First-principles data

β-Si3N4, In_Si defect, q = -1
functional: DFT-PBEsol
remark: its small supercell probably lowers the symmetry
distance between In and its 3 nearest N neighbours: 2.02 Å
k_stretch(In–N) for the 3 nearest N atoms: 14.3 eV/Å²
In–N distance (4th nearest N atom): 2.04 Å
k_stretch(In–N) for the 4th nearest N: 12.9 eV/Å²